Calculated properties

Crystal; Symmetry; Theory; Volume [Å³/atom]
rhombohedral HgCd2O3; R-3m, no. 166; PBEsol; 14.9